Calculated properties

[r²SCAN+rVV10] cubic LaZn (100)/orthorhombic Ag2SiO3 (001) stack: shortest film–substrate distance = 2.29 angstrom, interfacial dipole = -1.16 eV
[r²SCAN+rVV10] Im-3m Cs(110) on P42/n Zr3Si(110): interfacial work of separation = 0.737 J/m2, shortest film–substrate distance = 3.91 angstrom, work function of Cs minus that of Zr3Si = -1.73 eV
[r²SCAN] YRh2Si2 (I4/mmm): D_calc = 7.17 g/cc, E_hull (compound itself excluded from the hull) = -101 meV/atom, E_coh per atom = 6.06 eV atom⁻¹, total density of states (TDOS) at EF = 0.44 per eV per atom
[r²SCAN+rVV10] trigonal MgAl2C2 (0001)/trigonal La2O3 (0001) stack: interfacial work of separation = 1.03 J/m2, shortest film–substrate distance = 1.86 angstrom, interfacial dipole = 0.822 eV
[r²SCAN+rVV10] Ag(111) on KCl(001) (rock salt structure): interfacial spacing d = 3.20 angstrom
[HSE06 + SOC] junction between Si0.09375Ge0.90625 and Si0.875Ge0.125, (001) orientation, at the in-plane lattice constant of Si0.25Ge0.75: conduction band step from Si0.09375Ge0.90625 to Si0.875Ge0.125 = -0.641 eV, valence band step from Si0.875Ge0.125 to Si0.09375Ge0.90625 = 0.496 eV, calculated Eg(Si0.09375Ge0.90625) = 0.806 eV, calculated Eg(Si0.875Ge0.125) = 0.662 eV
[r²SCAN+rVV10] tetragonal CdZnTe2 (100) [zincblende (110)]/cubic CsH (100) stack, coincidence cell 4: interfacial work of separation = 0.496 J/m2, shortest film–substrate distance = 1.59 angstrom, interfacial dipole = 1.55 eV
[r²SCAN+rVV10] fcc Al (110)/hexagonal Zr5Si3 (10-10) stack, coincidence cell 3: interfacial work of separation = 3.26 J/m2, shortest film–substrate distance = 2.42 angstrom, work function of Al minus that of Zr5Si3 = 0.526 eV
[r²SCAN+rVV10] β-KBiS2 (10-11)/trigonal CaZn2P2 (10-11) stack: interfacial work of separation = 0.586 J/m2, shortest film–substrate distance = 2.81 angstrom, interfacial dipole = -0.502 eV
[r²SCAN+rVV10] tetragonal SrGa4 (101)/bcc W (110) stack, coincidence cell 2: interfacial work of separation = 3.47 J/m2, shortest film–substrate distance = 2.54 angstrom, work function of SrGa4 minus that of W = -0.989 eV
[r²SCAN+rVV10 with HSE06 band edges] orthorhombic Bi2S3 (100) on cubic GaAs (110): valence band step from GaAs to Bi2S3 = -1.57 eV, conduction band step from GaAs to Bi2S3 = -1.25 eV
[r²SCAN+rVV10] rhombohedral Y2C (0001)/tetragonal NbPd3 (112) stack, coincidence cell 3: interfacial work of separation = 3.28 J/m2, shortest film–substrate distance = 2.76 angstrom, work function of Y2C minus that of NbPd3 = -0.937 eV
[r²SCAN+rVV10 with HSE06 band edges] zinc-blende BeTe (100) contacted by cubic TiN (100) (remark: this method failed a lab check: a barrier's change between two metals on one substrate): barrier height ΦBn = 1.73 eV, barrier height ΦBp = 0.656 eV
[HSE06 + SOC] junction between Hg0.375Zn0.625S0.625Se0.375 and Hg0.3125Zn0.6875Se, (110) orientation, at the in-plane lattice constant of ZnSe: conduction band step from Hg0.375Zn0.625S0.625Se0.375 to Hg0.3125Zn0.6875Se = 0.0544 eV, valence band step from Hg0.3125Zn0.6875Se to Hg0.375Zn0.625S0.625Se0.375 = -0.367 eV, calculated Eg(Hg0.375Zn0.625S0.625Se0.375) = 1.57 eV, calculated Eg(Hg0.3125Zn0.6875Se) = 1.26 eV
[r²SCAN+rVV10] trigonal BaMg2P2 (10-11)/trigonal BaMg2As2 (10-11) stack: interfacial work of separation = 1.23 J/m2, shortest film–substrate distance = 2.61 angstrom, interfacial dipole = -0.151 eV
[r²SCAN+rVV10 with HSE06 band edges] hexagonal BaAgSb (11-20) contacted by tetragonal CuAl2 (110), coincidence cell 3 (remark: this method failed a lab check: a barrier's change between two metals on one substrate): barrier height ΦBn = 0.433 eV, barrier height ΦBp = -0.0783 eV
[r²SCAN+rVV10 with HSE06 band edges] RuAl(110) on CaZrO3(001) (orthorhombic perovskite structure): barrier height ΦBn = 2.01 eV
[r²SCAN+rVV10] δ-Ni2Si (100)/tetragonal Cu2HgSiTe4 (110) stack: shortest film–substrate distance = 2.32 angstrom, interfacial dipole = -0.486 eV
[r²SCAN+rVV10] Pnnm Zr2Se(010) on Fm-3m Cu(100), fit 3: interfacial work of separation = 2.63 J/m2, shortest film–substrate distance = 2.44 angstrom, work function of Zr2Se minus that of Cu = -0.960 eV
[r²SCAN+rVV10 with HSE06 band edges] orthorhombic SrZnO2 (101) on hexagonal InGaO3 (10-12), coincidence cell 3: valence band step from InGaO3 to SrZnO2 = 1.34 eV, conduction band step from InGaO3 to SrZnO2 = 1.90 eV
[HSE06 + SOC] junction between In0.5625Al0.125Ga0.3125P and GaP0.5625Sb0.4375, (001) orientation, at the in-plane lattice constant of Al0.0625Ga0.9375As: conduction band step from In0.5625Al0.125Ga0.3125P to GaP0.5625Sb0.4375 = 0.161 eV, valence band step from GaP0.5625Sb0.4375 to In0.5625Al0.125Ga0.3125P = -0.815 eV, calculated Eg(In0.5625Al0.125Ga0.3125P) = 2.00 eV, calculated Eg(GaP0.5625Sb0.4375) = 1.35 eV
[r²SCAN+rVV10] chalcopyrite MgGeP2 (100)/spinel Mg2GeO4 (111) stack: interfacial work of separation = 2.14 J/m2, shortest film–substrate distance = 1.87 angstrom, interfacial dipole = -0.417 eV
[r²SCAN+rVV10] hexagonal SrAg5 (10-10)/monoclinic Al2O3 (100) stack (remark: this method failed a lab check: work of separation): interfacial work of separation = 0.733 J/m2
[r²SCAN] Mg4TiN4 (P-1): shear modulus = 76 GPa, tensile modulus = 190 GPa